Calculated properties

We ran MACE-MPA-0 (machine-learned potential) on Ga$_{6}$TiMg in P4/mmm, no. 123 and found that its elastic constant C44 is 17.58 GPa, its Poisson's ratio (Hill average) is 0.375, its longitudinal speed of sound in a polycrystal is 4.062 km/s, its transverse speed of sound in a polycrystal is 1.819 km/s and its elastic Debye temperature is 237.7 K.
We ran PET-OMat-S (machine-learned potential) on In$_{2}$Al$_{5}$As$_{4}$Bi$_{3}$ in R3m, no. 160 and found that its elastic constant C44 is 20.19 GPa, its Poisson's ratio (Hill average) is 0.302, its longitudinal speed of sound in a polycrystal is 3.759 km/s, its transverse speed of sound in a polycrystal is 2.004 km/s and its elastic Debye temperature is 216.5 K.
We ran LDA on RbCsTe in F$\bar{4}$3m, no. 216 and found that its elastic constant C44 is 4.35 GPa, its Poisson's ratio (Hill average) is 0.362, its longitudinal speed of sound in a polycrystal is 2.478 km/s, its transverse speed of sound in a polycrystal is 1.152 km/s and its elastic Debye temperature is 104.7 K.
We ran r²SCAN on Sc2RuAl in Fm-3m and found that its elastic constant C44 is 60.91 GPa, its Poisson's ratio (Hill average) is 0.326, its longitudinal speed of sound in a polycrystal is 5.953 km/s, its transverse speed of sound in a polycrystal is 3.023 km/s and its elastic Debye temperature is 386.7 K.
When RhLaSiN in P4/nmm, no. 129 is calculated with PET-OMat-S (machine-learned potential), the elastic constant C44 is 76.59 GPa, the Poisson's ratio (Hill average) is 0.289, the longitudinal speed of sound in a polycrystal is 5.752 km/s, the transverse speed of sound in a polycrystal is 3.132 km/s and the elastic Debye temperature is 407.8 K.
We ran PET-OMat-S (machine-learned potential) on ZnTiN2 in I-42d and found that its elastic constant C44 is 76.86 GPa, its Poisson's ratio (Hill average) is 0.334, its longitudinal speed of sound in a polycrystal is 6.910 km/s, its transverse speed of sound in a polycrystal is 3.450 km/s and its elastic Debye temperature is 499.3 K.
We ran PBEsol on CuAuZnGeS4 in I-4 and found that its elastic constant C44 is 26.99 GPa, its highest zone-centre vibration of the computed cell is 345.4 cm⁻¹, its Poisson's ratio (Hill average) is 0.362, its longitudinal speed of sound in a polycrystal is 4.519 km/s, its transverse speed of sound in a polycrystal is 2.100 km/s and its elastic Debye temperature is 262.0 K.
When GaBr2I in P63/mmc is calculated with PBEsol, the elastic constant C44 is -3.64 GPa.
We ran SevenNet-0 (machine-learned potential) on ZnNiSi in P4$_{2}$/mmc, no. 131 and found that its elastic constant C44 is 26.35 GPa, its Poisson's ratio (Hill average) is 0.400, its longitudinal speed of sound in a polycrystal is 5.119 km/s, its transverse speed of sound in a polycrystal is 2.091 km/s and its elastic Debye temperature is 290.8 K.
We ran rigid-ion Morse (force field) on zinc orthosilicate (Zn$_{2}$SiO$_{4}$) in I$\bar{4}$2m, no. 121 and found that its elastic constant C44 is 52.48 GPa, its Poisson's ratio (Hill average) is 0.382, its longitudinal speed of sound in a polycrystal is 5.928 km/s, its transverse speed of sound in a polycrystal is 2.587 km/s and its elastic Debye temperature is 376.6 K. When Zn2SiO4 (willemite, R-3) is measured, the Debye temperature is 815 K (298 K, calorimetric, effective value from heat capacity at room temperature).
We ran PBEsol on Zn$_{2}$Cd$_{2}$SrBa in P$\bar{3}$m1, no. 164 and found that its elastic constant C44 is 8.52 GPa, its Drude plasma energy (mean over directions) is 4.548 eV, its Drude plasma energy (in the basal plane) is 4.959 eV, its Drude plasma energy (along c) is 3.584 eV, its resistivity times mean free path, ρλ (mean over directions) is 13.63 10⁻¹⁶ Ω m² and its resistivity times mean free path, ρλ (in the basal plane) is 12.10 10⁻¹⁶ Ω m².
When Ga$_{2}$Y$_{3}$ScN$_{6}$ in P3m1, no. 156 is calculated with MACE-MPA-0+D3(BJ) (machine-learned potential), the elastic constant C44 is 52.98 GPa, the Poisson's ratio (Hill average) is 0.352, the longitudinal speed of sound in a polycrystal is 5.655 km/s, the transverse speed of sound in a polycrystal is 2.701 km/s and the elastic Debye temperature is 365.1 K.
When NiHfSi$_{2}$ in P4/nmm, no. 129 is calculated with PET-OMat-S (machine-learned potential), the elastic constant C44 is 111.3 GPa, the Poisson's ratio (Hill average) is 0.245, the longitudinal speed of sound in a polycrystal is 5.604 km/s, the transverse speed of sound in a polycrystal is 3.258 km/s and the elastic Debye temperature is 437.1 K.
We ran PET-OMAD-S+D3(BJ) (machine-learned potential) on HgYCsBr$_{6}$ in P312, no. 149 (remark: doubtful: it relaxed to a cell whose proportions differ from the given one's by over 8%) and found that its elastic constant C44 is 3.95 GPa, its Poisson's ratio (Hill average) is 0.394, its longitudinal speed of sound in a polycrystal is 2.050 km/s, its transverse speed of sound in a polycrystal is 0.857 km/s and its elastic Debye temperature is 87.33 K.
We ran PET-OMat-S (machine-learned potential) on Ga$_{3}$In$_{3}$Sb$_{5}$As in P3m1, no. 156 and found that its elastic constant C44 is 20.16 GPa, its Poisson's ratio (Hill average) is 0.265, its Vickers hardness (empirical estimate) is 3.349 GPa, its longitudinal speed of sound in a polycrystal is 3.607 km/s, its transverse speed of sound in a polycrystal is 2.040 km/s and its elastic Debye temperature is 212.5 K.
When ZnHg$_{2}$MgTe$_{4}$ in R3m, no. 160 is calculated with PET-OMAD-S (machine-learned potential), the elastic constant C44 is 8.76 GPa, the Poisson's ratio (Hill average) is 0.376, the longitudinal speed of sound in a polycrystal is 2.960 km/s, the transverse speed of sound in a polycrystal is 1.322 km/s and the elastic Debye temperature is 139.0 K.
When FrZnI3 in P63/mmc is calculated with PET-MAD-S 1.6+D3(BJ) (machine-learned potential), the elastic constant C44 is 4.48 GPa, the highest zone-centre vibration of the computed cell is 168.7 cm⁻¹ and the Poisson's ratio (Hill average) is 0.292.
When TiHf$_{3}$C$_{4}$ in I4/mmm, no. 139 is calculated with PET-OMat-S (machine-learned potential), the elastic constant C44 is 148.4 GPa, the Poisson's ratio (Hill average) is 0.217, the longitudinal speed of sound in a polycrystal is 6.406 km/s, the transverse speed of sound in a polycrystal is 3.851 km/s and the elastic Debye temperature is 553.9 K.
When In4GaAlAs6 in P3m1 is calculated with PBEsol, the elastic constant C44 is 23.96 GPa, the Poisson's ratio (Hill average) is 0.290, the Vickers hardness (empirical estimate) is 4.358 GPa, the longitudinal speed of sound in a polycrystal is 4.298 km/s, the transverse speed of sound in a polycrystal is 2.337 km/s and the elastic Debye temperature is 260.9 K.
We ran SevenNet-l3i5 (machine-learned potential) on HgNi$_{2}$Sc$_{3}$ in P4/mmm, no. 123 and found that its elastic constant C44 is 30.36 GPa, its Poisson's ratio (Hill average) is 0.368, its longitudinal speed of sound in a polycrystal is 4.408 km/s, its transverse speed of sound in a polycrystal is 2.012 km/s and its elastic Debye temperature is 257.7 K.
When Cd4SSe2Te in I-42m is calculated with PET-OMat-S (machine-learned potential), the elastic constant C44 is 21.73 GPa, the Poisson's ratio (Hill average) is 0.348, the longitudinal speed of sound in a polycrystal is 3.495 km/s, the transverse speed of sound in a polycrystal is 1.687 km/s and the elastic Debye temperature is 180.9 K.
When AlInSrTe$_{4}$ in P4/nbm, no. 125 is calculated with PET-MAD-S 1.6 (machine-learned potential), the elastic constant C44 is 14.54 GPa, the Poisson's ratio (Hill average) is 0.256, the longitudinal speed of sound in a polycrystal is 3.003 km/s, the transverse speed of sound in a polycrystal is 1.719 km/s and the elastic Debye temperature is 173.0 K.
We ran PET-OMat-S (machine-learned potential) on Ir$_{2}$VMo in P4/mmm, no. 123 and found that its elastic constant C44 is 177.2 GPa, its Poisson's ratio (Hill average) is 0.276, its longitudinal speed of sound in a polycrystal is 5.515 km/s, its transverse speed of sound in a polycrystal is 3.066 km/s and its elastic Debye temperature is 417.4 K.
We ran PET-OMat-S (machine-learned potential) on CuIr$_{2}$Nb in I4/mmm, no. 139 and found that its elastic constant C44 is 123.1 GPa, its Poisson's ratio (Hill average) is 0.323, its longitudinal speed of sound in a polycrystal is 4.984 km/s, its transverse speed of sound in a polycrystal is 2.547 km/s and its elastic Debye temperature is 346.2 K.
We ran HISS on CsCO$_{3}$ in R$\bar{3}$c, no. 167 and found that its elastic constant C44 is 4.84 GPa, its Poisson's ratio (Hill average) is 0.364, its longitudinal speed of sound in a polycrystal is 2.533 km/s, its transverse speed of sound in a polycrystal is 1.172 km/s and its elastic Debye temperature is 136.8 K.
When Ni$_{3}$IrTi$_{2}$ in R$\bar{3}$m, no. 166 is calculated with PET-OMat-S (machine-learned potential), the elastic constant C44 is 97.72 GPa, the Poisson's ratio (Hill average) is 0.299, the longitudinal speed of sound in a polycrystal is 5.871 km/s, the transverse speed of sound in a polycrystal is 3.142 km/s and the elastic Debye temperature is 440.9 K.
When CuNiRhTa in I$\bar{4}$m2, no. 119 is calculated with MACE-MPA-0 (machine-learned potential), the elastic constant C44 is 121.7 GPa, the Poisson's ratio (Hill average) is 0.318, the longitudinal speed of sound in a polycrystal is 5.350 km/s, the transverse speed of sound in a polycrystal is 2.766 km/s and the elastic Debye temperature is 385.4 K.
When SrCsP in P4/nmm, no. 129 is calculated with PET-OMat-S+D3(BJ) (machine-learned potential), the elastic constant C44 is 4.17 GPa, the Poisson's ratio (Hill average) is 0.317, the longitudinal speed of sound in a polycrystal is 2.918 km/s, the transverse speed of sound in a polycrystal is 1.512 km/s and the elastic Debye temperature is 150.1 K.
We ran PBEsol on GaIn$_{6}$As$_{7}$ in R3m, no. 160 and found that its elastic constant C44 is 24.34 GPa, its Poisson's ratio (Hill average) is 0.292, its Vickers hardness (empirical estimate) is 4.136 GPa, its longitudinal speed of sound in a polycrystal is 4.101 km/s, its transverse speed of sound in a polycrystal is 2.221 km/s and its elastic Debye temperature is 244.8 K.
When Zn$_{6}$MgO$_{7}$ in R3m, no. 160 is calculated with PET-OMat-S (machine-learned potential), the elastic constant C44 is 36.48 GPa, the Poisson's ratio (Hill average) is 0.348, the longitudinal speed of sound in a polycrystal is 6.005 km/s, the transverse speed of sound in a polycrystal is 2.897 km/s and the elastic Debye temperature is 419.2 K.
When Y$_{4}$Ca in I4/m, no. 87 is calculated with PET-OMAD-S (machine-learned potential), the elastic constant C44 is 25.91 GPa, the Poisson's ratio (Hill average) is 0.259, the longitudinal speed of sound in a polycrystal is 3.712 km/s, the transverse speed of sound in a polycrystal is 2.118 km/s and the elastic Debye temperature is 220.3 K.
When Zn$_{2}$Hg$_{3}$S$_{5}$ in R3m, no. 160 is calculated with PBEsol, the elastic constant C44 is 18.35 GPa, the Poisson's ratio (Hill average) is 0.359, the longitudinal speed of sound in a polycrystal is 3.760 km/s, the transverse speed of sound in a polycrystal is 1.764 km/s and the elastic Debye temperature is 208.6 K.